{"formula": "ZnInGaO4", "sg": "R3m", "case": "Sn on In's site, ordered model, charge +1, no free-carrier scattering, 1e20 defects/cm³, averaged over directions", "xc": "HSE06 (partly with r2SCAN force constants) + T-matrix and Boltzmann transport", "remark": "the same calculation in r2SCAN missed its lab check on dopants that give free carriers; the defect's scattering is probably a little low; the real, disordered material conducts heat much less well", "lattice thermal conductivity at 300 K with defect scattering from force-constant changes only [W m-1 K-1]": 24.7}
{"formula": "lone zirconium adatom on suspended monolayer graphene with a single C vacancy whose 3 bordering atoms are all nitrogen substitutionals", "case": "at the transition state for crossing the sheet", "xc": "r2SCAN+rVV10", "out-of-plane distance from the centre plane of the sheet [angstrom]": 1.34, "q_Bader(Zr) [e]": 1.75, "shortest Zr-N distance [angstrom]": 1.91, "shortest Zr-C distance [angstrom]": 2.57, "E_def(sheet) [eV]": 4.44}
{"formula": "the gas-phase abstraction SiH(CH3)3 + H → Si(CH3)3 + H2", "xc": "transition-state theory with Eckart tunneling on CCSD(T)//ωB97X-D3(BJ)", "remark": "this method's rates of abstraction were about tenfold off measurements; a lower saddle may exist", "common logarithm of the high-pressure limiting rate coefficient in cm³ molecule⁻¹ s⁻¹ at 100 °C": -12.4, "common logarithm of the high-pressure limiting rate coefficient in cm³ molecule⁻¹ s⁻¹ at 200 °C": -11.9, "common logarithm of the high-pressure limiting rate coefficient in cm³ molecule⁻¹ s⁻¹ at 300 °C": -11.6, "common logarithm of the high-pressure limiting rate coefficient in cm³ molecule⁻¹ s⁻¹ at 400 °C": -11.3}
{"formula": "third transition state in the aqueous cleavage of the Si-O bond of SiF3-OSiH3 (a cluster model of SiO2) by water (helped by NH4⁺)", "case": "3 further explicit waters, etchant at 1 mol/L, associative path; at this point: H transfer", "xc": "ωB97M-V/SMD//B3LYP-D4", "Si-O Wiberg bond order (bond to the leaving group)": 0.45, "intrinsic atomic orbital (IAO) charge on the Si center [e]": 2.03, "IAO charge on the leaving O [e]": -0.89}
{"formula": "gas-phase dissociative ionization e⁻ + Ru(CO)3(py) → Ru(CO)2(py) + CO⁺ + 2 e⁻", "case": "py: pyridine", "xc": "B2GP-PLYP-D3(BJ)//ωB97X-D3(BJ)", "remark": "not checked against measurements", "minimum energy thermochemically required for the reaction at 0 K [eV]": 15.79}
{"formula": "HfF4(100) with one added HfF4 unit", "case": "ligand transfer F* + Si(CH3)4 → CH3* + SiF(CH3)3, which hands CH3 to the added Hf atom (originally bonded to 6 F), 1.52 nm² supercell", "xc": "r2SCAN+rVV10", "Bader atomic charge of the reacting hafnium atom in the transition-state structure [e]": 2.82, "Bader atomic charge of the reacting fluorine atom in the transition-state structure [e]": -0.80, "Bader atomic charge of the reacting silicon atom in the transition-state structure [e]": 2.90, "Bader atomic charge of the reacting carbon atom in the transition-state structure [e]": -0.63}
{"formula": "Ru self-diffusion along the (21-31) twin boundary in hcp Ru", "xc": "RPBE", "remark": "the same calculation in r2SCAN missed its lab check", "Ru vacancy migration energy along [-12-1-3] [eV]": 0.99, "migration barrier of the Ru vacancy (in the plane, perpendicular to [-12-1-3]) [eV]": 0.99, "Em^SIA along [-12-1-3] for Ru [eV]": 0.54, "migration barrier of the Ru self-interstitial (in the plane, perpendicular to [-12-1-3]) [eV]": 0.54}
{"formula": "MgO", "sg": "Fm-3m", "case": "Ti migration by the vacancy mechanism, path: the lowest for long-range travel, on Mg's site, paired with a vacancy of Mg, charge 0", "xc": "HSE06", "remark": "not checked against measurements", "migration barrier Em [eV]": 3.09, "migration volume ΔVm = ∂Em/∂P [Å³]": 8.6, "strain derivative of the migration barrier for biaxial strain in the (001) plane (tensile positive), minimum over orientations [meV/%]": -159, "dE_m/dε for in-plane biaxial strain, (001) plane (ε > 0 in tension, max. over orientations) [meV/%]": -105, "min. dE_m/dε over orientations (uniaxial stress ∥ [110], tensile ε > 0) [meV/%]": -159, "largest (most positive) strain coefficient of the migration energy among orientations, under uniaxial tension along [110] [meV/%]": 7}
{"formula": "bare W(110)", "case": "surface W atom (bonded to H and 10 W, and to 2 B of the adsorbate; 0.1 Å above the adsorbate-free surface's top heavy atom) beside reacted B2H6 (split into BH3 (on W), BH2 (on W) and H (on W)), coverage 0.88 per nm²", "xc": "r2SCAN+rVV10", "remark": "other products may be lower", "W–H bond length [angstrom]": 1.88, "shortest W–W bond [angstrom]": 2.70, "longest W-W bond distance [angstrom]": 3.23, "distance from W to the nearest B atom of the adsorbate [angstrom]": 2.20, "length of the longest tungsten–boron bond to the adsorbed species [angstrom]": 2.63}
{"formula": "the first transition state in the aqueous cleavage of the In-O bond of In(OH)2(H2O)-OIn(OH)2(H2O) (a cluster model of In2O3) by H2PO4⁻", "case": "3 further explicit waters, etchant at 1 mol/L, a path on which the metal first binds the new group; at this point: In-O forms", "xc": "B3LYP-D4/C-PCM", "length of the In–O bond to the leaving group [angstrom]": 2.150, "magnitude of the imaginary wavenumber [cm-1]": 45, "indium–oxygen separation along the forming bond [angstrom]": 3.097, "angle between the incoming and leaving groups at the reaction center [deg]": 58}
{"formula": "hexagonal silicon carbide", "sg": "P63mc", "case": "Sb_Si at a triple Shockley stacking fault (3SSF) of type (5,3) on (0001), 4H, Zhdanov symbol read toward the Si-face, q = +1, referenced to its hexagonal site in bulk on the low-energy side of the polar stacking fault", "xc": "HSE06 on r2SCAN geometries (VASP)", "remark": "not checked against measurements; uncertain by about 0.01 eV from the potential step across the fault", "site energy E_site in cubic (ABC) stacking at a distance of 0.9 Å from the central plane of the fault in the anion-face direction [eV]": 0.185, "relative energy of the site with local hexagonal stacking 1.6 Å from the fault midplane on the cation-face side [eV]": 0.197, "site energy E_site in cubic (ABC) stacking at a distance of 3.5 Å from the central plane of the fault in the anion-face direction [eV]": 0.113}
{"formula": "HCl on a free-standing MoSe2 monolayer", "case": "molecular adsorption, coverage 0.66 nm⁻²", "xc": "r2SCAN+rVV10", "Bader net charge on the adsorbed molecule or its fragments [e]": -0.03, "VL shift upon adsorption [eV]": 0.25}
{"formula": "gaseous RuI2", "case": "name: ruthenium diiodide", "xc": "ωB97X-D3(BJ)", "Ru–I interatomic distance (central atom to ligand) [angstrom]": 2.537, "bond angle ∠(I–Ru–I) [deg]": 180}
{"formula": "NiCl2(10-14)", "case": "reaction Ni(CF3COO)* + Cl* → Ni vacancy + NiCl(CF3COO)(g) at a top Ni atom (originally bonded to 5 Cl), 1.44 nm² cell", "xc": "rev-vdW-DF2//r2SCAN+rVV10", "remark": "not checked against measurements", "ΔE_des of the etch product [eV]": 2.76}
{"formula": "Fe on W's site beside an adatom of H in free-standing monolayer 2H-WS2", "xc": "dielectric-dependent range-separated hybrid r2SCAN", "remark": "a charge is only barely stable", "stable defect charge q (EF = midgap) [e]": 0.00, "highest stable charge state [e]": 1, "lowest stable charge state [e]": -2}
{"formula": "the gas-phase dissociative electron attachment e⁻ + SnMe3I → SnMe3⁻ + I", "xc": "PBE0-D3(BJ)//ωB97X-D3(BJ)", "remark": "not checked against measurements", "minimum energy thermochemically required for the reaction at 0 K [eV]": 1.61}